Computed values

crystal	space group	system	functional	result	measured
Y2Al5C5	P-6m2	-	r²SCAN	volume per atom 13.4 Å³/atom	-
iridium phosphide Ir3P2	P4/nmm	-	r²SCAN	net spin moment 0.00 μB per atom	-
calcium defect in Al9Ga27N36	-	-	HSE06 momentum matrix elements and transition energies	C_n,rad 0.311 10⁻¹³ cm³/s	-
(100)-oriented rock-salt LuS surface	-	-	GGA-PBE	surface energy 0.52 J m-2	-
layer of Ni3Pd on the (111) face of nickel (strain +2%, temperature 220 °C)	-	-	RPBE energies in a Boltzmann average over cells with 0 to 3 CO	fractional coverage of CO 0.25 ML	-
cubic BaSnO3	Pm-3m	-	r²SCAN	clamped-ion permittivity ε_∞ computed with the r2SCAN functional 4.31	electronic permittivity 3.39 (cubic perovskite, single crystal, melt-grown, ellipsometry)
La2IrAu intermetallic	Fm-3m	no spin	r2SCAN+rVV10	volume per atom 24.4 Å³/atom	-
GaAs doped to 10^19.5 cm⁻³ with zinc, grown at 500 °C in 10^−1 bar of hydrogen with the anion chemical potential a fraction 0.2 of the way from the anion-poor to the anion-rich limit, and subsequently annealed at 400 °C	-	-	r2SCAN	log₁₀(p/cm⁻³) 19.50; thermodynamic supersaturation -0.0391 eV	-
cesium lead bromide Cs2PbBr6	P21/c	-	HSE	calculated direct gap E_g^dir 2.28 eV	-
10^18.5 cm⁻³ Li-doped CuI from growth at 291 °C and anion share 1	-	-	HSE (33% exact exchange) defect energies in mass action	log₁₀(p/cm⁻³) 20.72; log₁₀ of the concentration of compensating charges in cm⁻³ 12.22; log10 of the solubility limit in cm⁻³ 20.61; thermodynamic supersaturation -0.237 eV	-
scandium manganese cobalt silicide ScMnCoSi2	I-4m2	-	r²SCAN	volumetric mass density 5.01 g/cm³; energy relative to the most stable decomposition products 26 meV per atom; cohesive energy 4.89 eV/atom; DOS at E_F 0.40 per eV per atom	-
(210)-oriented rock-salt VH surface	-	-	r2SCAN+rVV10	work function Φ 3.79 eV	-